First-principles data

Compound; Case; Method; Cobalt–carbon distance for the bond that the reaction cleaves [angstrom]; Mayer bond order of the reaction's scissile Co–C bond; Silicon–chlorine distance for the bond that the reaction cleaves [angstrom]; Mayer bond order of the reaction's scissile Si–Cl bond; Co–Cl distance (bond formed in the reaction) [angstrom]; Mayer bond order of the new Co–Cl bond made by the reaction
product complex of the vapor-phase ligand redistribution Co(CH2CHCH2)(CO)3 + SiCl4 → CoCl(CO)3 + SiCl3CH2CHCH2; singlet spin state; ωB97X-V; 2.11; 1.09; 4.89; 0.00; 2.26; 0.88